Simulation summary

| crystal | symmetry | system | functional | remark | result |
|---|---|---|---|---|---|
| ZrC | No. 225 | Cu diffusion via vacancies, substitutional on the C site, paired with V_C | PBEsol on r2SCAN geometries | the same calculation in r2SCAN missed its lab check | Q at fixed vacancy concentration 2.82 eV |
| the reaction AlBrI3* → AlBrI2* + I* on Al-terminated Al3Ti(110) | - | - | harmonic transition-state theory on RPBE//rev-vdW-DF2 | - | log10 of the forward rate constant in s⁻¹ at 200 °C 5.0; log10 of the forward rate constant in s⁻¹ at 300 °C 6.3; log10 of the forward rate constant in s⁻¹ at 400 °C 7.3; log10 k$_b$ (s⁻¹ per site, unit coverages) at 300 °C -1.0 |
| (SH + H)/Ge(100)-(2×1) with one pair on every dimer and all pairs oriented alike along the row | - | band of the bend of SH bonded to Ge (4 modes per cell), 1.3 nm² surface cell | r2SCAN+rVV10 | not checked against measurements; this method's intensities are noisy on Si and Ge, and weak ones by twofold or more | infrared intensity per cell for polarization perpendicular to the surface 2.6 km/mol |
| single gas-phase pair of neutral Kr and Rh atoms | - | lowest electronic state found, head-on collision, vs. center-of-mass energy | scalar-relativistic ωB97M-V | not checked against measurements | closest-approach distance at 1000 eV 0.652 Å; closest-approach distance at 3000 eV 0.4659 Å |